DFT results

MnCuK₂Cl₆ in No. 83 was studied in r2SCAN+rVV10, where its net moment equals 0.40 μB per atom.

Within r2SCAN+rVV10, SrHf2O4F2 in Immm is found to have a net moment of 0.00 μB per atom.